{"compound": "HCl adsorbed on InP(100)-(2×2), ending in P dimers with one H each", "system": "associative (non-dissociative) adsorption at 0.72 nm⁻²", "method": "r2SCAN+rVV10", "minimum nonbonded H(ads)···P(surf) distance [Å]": 2.21, "largest Cl-H bond length change, adsorbed minus free molecule [Å]": 0.048}